rev-vdW-DF2 gives PhEt adsorbed on Mo(321) (PhEt: ethylbenzene) a zero-point energy change on adsorption of -0.12 eV, a net Bader charge on the adsorbate of -1.09 e, a work function change on adsorption (one adsorbate per 1.11 nm²) of -0.78 eV and a highest harmonic wavenumber of the adsorbate of 3057 cm-1.